DFT results

| crystal | space group | theory | result |
|---|---|---|---|
| tetragonal Zr2GeAsSeS | P-4m2 | DFT-LDA | E_f -1.23 eV/atom |
| trigonal Au2ScInO4 | P-3m1 | HSE | computed energy band gap 1.43 eV |
| triclinic La6Mg5Be7P6N24 | P1 | r2SCAN+U ΔSCF, scaled to measurement | est. first 4f-to-5d transition energy of Ce(III) in absorption 2.25 eV |
| orthorhombic FeW17S36 | Amm2 | r2SCAN+rVV10 | atomic volume 18.1 Å^3/atom |
| orthorhombic BaCo10As6 | Pnma | r²SCAN | rigidity modulus 54 GPa; E-modulus 141 GPa |
| triclinic Li4BaSrCaSi2N6 | P1 | r²SCAN | bulk modulus B 78 GPa |
| orthorhombic BaHgSe2(120) | Pmc2_1 | r2SCAN+rVV10 | γ_surf 0.52 J/m² |
| cubic Zn3Si5C2N6(110) | I-43m | r²SCAN | γ_surf 2.33 J/m² |
| rhombohedral Ti3Pd2C2 | R-3m | r²SCAN | E_f -0.81 eV/atom |
| monoclinic CoRuP2 | P2_1 | r²SCAN | computed energy band gap 0.00 eV |
| hexagonal InHf3N2(20-21) | P6_3/mmc | r²SCAN | γ_surf 1.72 J/m² |
| tetragonal Bi6O8Se | P4/mmm | r2SCAN+rVV10 | volumetric mass density 8.59 g/cm^3; energy above the convex hull of competing phases 88 meV/atom; crystal binding energy relative to isolated atoms 3.90 eV/atom |